{"formula": "gaseous TaCl2(OH)⁻", "case": "doublet, rearranged, anion of: dichloro(hydroxo)tantalum", "xc": "ωB97X-D3(BJ)", "Hirshfeld partial charge on tantalum [e]": -0.04, "Hirshfeld (stockholder) charge of each Cl atom [e]": -0.34, "Hirshfeld spin population on the Ta atom": 0.89, "Hirshfeld ρs per Cl atom": 0.06}